Within r2SCAN+SOC, the H_i (q = 0) defect in AuBa3 in No. 63 (24-atom cell, Au-rich growth conditions) (remark: doubtful: it includes the strain energy of another functional's geometry) is found to have an energy of formation of -0.9 eV.
Within HSE06, a (001)-oriented Ni4Rh5 surface in No. 139 (3.6 Å thick film) (remark: doubtful: it includes the strain energy of another functional's geometry) is found to have a surface energy γ of 1.9 J/m².
Within r2SCAN, Ir3MoTi2Si3 in No. 38 is found to have a density of states within about 0.4 eV of the Fermi energy of 0.659 states/eV per atom.
The Ag_Mg defect in MgGaScO4 in No. 160 (sublattice concentration 1/4) was studied in r2SCAN, where its energy of substitution equals 6.9 eV.
Within PBEsol, Ni4Ti2Hf2SiGe3 in No. 8 is found to have a hole effective mass mh* harmonically averaged over directions of 0.740 m0 and an E_mix (ref. HfTiNi2Si2 and HfTiNi2Ge2, both R3m) of 2.637 meV per atom.
Zn3CdSe2Te2 in No. 156 was studied in r2SCAN, where its theoretical maximum bandgap in the neighbourhood of the Fermi energy equals 0.430 eV and its theoretical occupied-unoccupied gap equals 0.430 eV.
ZnPb2SnSe2S2 in P21/m was studied in PBEsol, where its average electron effective mass equals 0.31 m0.
Within PBEsol, the Ge_Cu (q = 0) defect (site 1 of 3) in Cu5Ge in No. 65 (36 atoms per supercell) is found to have a density of states within about 0.4 eV of the Fermi energy of 0.292 states/eV per atom.